tetragonal ReFe₁₆Al₃₄ (I4/m, No. 87); DFT-r2SCAN; total magnetic moment per atom: 0.00 Bohr magnetons per atom
Zn3Bi (Cmcm); r2SCAN+rVV10; ΔHf: 0.21 eV atom⁻¹
MoMn3As3 (P2/m); r2SCAN+rVV10; ρ_calc: 6.98 g/cm³; energy above the lowest-energy combination of other phases: 45 meV atom⁻¹; atomisation energy per atom: 4.00 eV atom⁻¹; DOS at the Fermi level: 0.39 per eV per atom
orthorhombic ZrFe₅Ge (Pnma, No. 62); DFT-r2SCAN; ρ_calc: 7.68 g/cm³; energy above the lowest-energy combination of other phases: 196 meV atom⁻¹; atomisation energy per atom: 4.77 eV atom⁻¹; DOS at the Fermi level: 0.54 per eV per atom
cubic CaFeSn₃ (Pm3̄n, No. 223), double counting: fixed, bands: pbesol, kelvin: 600; PBEsol+DMFT at 600 K with a fixed double counting; relative DMFT spectral weight of the magnetic ions at the poorer gap edge (taken as 0 for no gap or a gap set by a wide band): 0.00 %
orthorhombic LiFe₂Ni₃Sb₃ (Imm2, No. 44); DFT-r2SCAN; maximum atomic magnetic moment μ_max: 3.28 μB; μ0M: 0.63 T; unsigned degree of spin polarisation at EF: 94 %; lowest energy among non-FM spin configurations, referenced to FM: 31 meV per magnetic atom
BiTiSiO5 (C2/c); r2SCAN+U+rVV10 (remark: the magnetic order is undecided); maximum atomic magnetic moment μ_max: 0.67 μB; μ0M: 0.00 T; lowest energy among non-FM spin configurations, referenced to FM: 0.0 meV per magnetic atom
LiNi3O4 (I41); r2SCAN+U; ρ_calc: 5.82 g/cm³; energy above the lowest-energy combination of other phases: 24 meV atom⁻¹
Mg2MnAl3 (Pmna); DFT-r2SCAN; maximum atomic magnetic moment μ_max: 3.06 μB; μ0M: 0.00 T; unsigned degree of spin polarisation at EF: 0.00 %; lowest energy among non-FM spin configurations, referenced to FM: -54.3 meV per magnetic atom
monoclinic CoInSn₂ (C2/m, No. 12); PET-OMat, harmonic, on a structure that the potential relaxed and DFT didn't; lowest zone-center optical phonon frequency (MLIP, imaginary shown as negative): 52 cm^-1; MLIP highest zone-center phonon frequency without the non-analytical correction: 198 cm^-1; lowest phonon frequency at cell-doubling wavevectors from a machine-learning potential (negative if imaginary): 34 cm^-1; MLIP minimum phonon frequency ω_min (negative if imaginary, otherwise 0): 0 cm^-1; highest phonon wavenumber calculated with a machine-learning force field: 207 cm^-1; average vibrational frequency calculated with a machine-learned force field: 121 cm^-1
rhombohedral B₂TeS₂ (R3̄m, No. 166); r2SCAN+rVV10; total magnetic moment per atom: 0.00 Bohr magnetons per atom
monoclinic La₅YGe₄ (Cc, No. 9); DFT-r2SCAN; volume: 30.0 Å3/atom
tetragonal ZnIr₂W₂O₁₀ (P4₂/mnm, No. 136); B3LYP; theoretical energy gap: 2.13 eV
hexagonal NbP (P6̄m2, No. 187), spin polarisation off; r2SCAN+rVV10; ρ_calc: 6.46 g/cm³; atomisation energy per atom: 6.27 eV atom⁻¹; DOS at the Fermi level: 0.185 per eV per atom; vs experiment: NbP (tetragonal, I41md): density 6.5 g/cm³ (298 K)
tetragonal V₂CrMn₄Ga (I4/mmm, No. 139); DFT-r2SCAN; modulus of rigidity (G): 82 GPa; Young's modulus: 194 GPa
NiTi2NbN5 (P-6m2); DFT-r2SCAN; volume: 11.1 Å3/atom